Computed values

Formula	Symmetry	System	Theory	N(E) within ~0.4 eV of EF [states/eV per atom]
tetragonal Mg14AgIn	P4/mmm	neutral Mg vacancy (VMg) (site 2 of 5), 32-atom cell	HSE	0.392